| crystal | system | functional | remark | result |
|---|---|---|---|---|
| TiCl2(OAc)⁺ + Cl + 2e⁻ channel in electron ionization of gaseous TiCl3(OAc) | - | ωB97M-V//ωB97X-D3(BJ) | not checked against measurements | thermochemical threshold at 0 K 11.15 eV |
| gas-phase F-loss channel RuF2(CO)4⁻ → RuF(CO)4⁻ + F (parent anion made up of loosely bound fragments) | - | ωB97M-V//ωB97X-D3(BJ) | not checked against measurements; far from the other functionals | dissociation energy at 0 K 3.02 eV |
| 4H-SiC(0001), with one H on each top Si atom | etch step (*C)3SiH + I(g) → (*C)3Si• + HI(g) (I• taking H), 0.98 nm² cell | r²SCAN+rVV10 | on the hexagonally stacked one of this polytype's two terraces | change in supercell dipole along the outward surface normal, from the pre-reaction surface to the post-reaction surface free of gaseous products -0.01 e Å |
| the reaction Al(N(CH3)3)* → Al* + N(CH3)3* on Ni(111) | - | harmonic transition-state theory on r²SCAN+rVV10//rev-vdW-DF2 | the same calculation in rev-vdW-DF2 missed its lab check on barriers | base-10 logarithm of the forward reaction rate constant in s⁻¹ at 200 °C 2.9; base-10 logarithm of the forward reaction rate constant in s⁻¹ at 300 °C 4.7; base-10 logarithm of the forward reaction rate constant in s⁻¹ at 400 °C 6.0; log₁₀(k_−1/s⁻¹), reverse step, per site with θ = 1 for each reacting adsorbate, T = 300 °C 7.5 |
| elemental silicon-I | Sc interstitial (Sc_i), charge +1, spin 1, about C3v symmetry, nucleus: Si with 4 Si at 2.35 to 2.48 Å and 1 Sc at 2.77 Å, 2.77 Å from the atom with the most spin, mean of 3 alike | PBEsol on HSE06 geometries | the ground state is unsure | ∫(ρ↑ − ρ↓) dV over the atom's Voronoi cell 0.062 electrons |
| O-vacancy defect in a-In-Ga-Zn-O of metal composition In:Ga:Zn = 1:2:1 (atomic) | structure 2, 171 atoms per cell | r²SCAN + transition-state theory | a learned potential made the glass; not checked against measurements; corrected for the glass's own relaxation | base-10 logarithm of the defect diffusivity in cm²/s at 100 °C, Fermi energy at the conduction band edge, with trapping at charge 0 -18.8; base-10 logarithm of the defect diffusivity in cm²/s at 200 °C, Fermi energy at the conduction band edge, with trapping at charge 0 -15.3; base-10 logarithm of the defect diffusivity in cm²/s at 300 °C, Fermi energy at the conduction band edge, with trapping at charge 0 -13.1; base-10 logarithm of the defect diffusivity in cm²/s at 400 °C, Fermi energy at the conduction band edge, with trapping at charge 0 -11.6 |
| two-atom system of uncharged Ge and Ba in free space | lowest electronic state found, unrestricted calculation | scalar-relativistic LDA | unlike r2SCAN's | difference between the numbers of majority- and minority-spin electrons at 0.45 Å 2; difference between the numbers of majority- and minority-spin electrons at 2.4 Å 0.00 |
| the gas-phase dissociative ionization e⁻ + CH2NHMe → CH2=NH⁺ + CH3 + 2 e⁻ | parent molecule: methylaminomethyl radical | B2GP-PLYP-D3(BJ)//ωB97X-D3(BJ) | not checked against measurements | thermochemical threshold at 0 K 10.65 eV |
| O-precovered (13.7 nm⁻²), Al-terminated θ-CuAl2(001) with adsorbed N(CH3)2 | in-plane cell area 1.46 nm² | r²SCAN+rVV10//rev-vdW-DF2 | the same calculation in rev-vdW-DF2 missed its lab check on clean surfaces; the surface itself rearranges; the layer rearranges into a lower form than its reference; the layer has a lower arrangement that the search missed; may include a further rebuilding of the surface | formation energy relative to CH4(g), NH3(g) and H2(g) -0.04 eV; coverage-induced change in adsorption energy from the clean surface (positive if weaker) -0.93 eV |
| hexagonal 4H-NaNbO3 | fully relaxed | HSE06 on r²SCAN+rVV10 geometries | not checked against measurements; functionals give different forms of the 4H hexagonal cell; the 4H hexagonal cell's phonons weren't tested | relative phase energy E − E(perovskite) 467.0 meV per formula unit |
| Ru(0001)-(2×2)-O (0.25 ML, hcp sites) after adsorption of 23.8 F/nm² | surface area of 1.01 nm² per cell | rev-vdW-DF2//r²SCAN+rVV10 | a rebuilt layer, which a real surface needn't reach; r2SCAN+rVV10 missed its lab check on level shifts | electronic work function 7.62 eV; work function shift with respect to the unmodified surface 2.17 eV |
| the Σ25 (710)[001] symmetric tilt grain boundary in bcc Mo | - | r²SCAN + Landauer transport | this method missed its lab check | area-specific resistance 0.460 fΩ m²; electron reflection coefficient R (mean) 36.2 %; conductance per area from the Landauer formula 0.7871 ×10¹⁵ S/m² |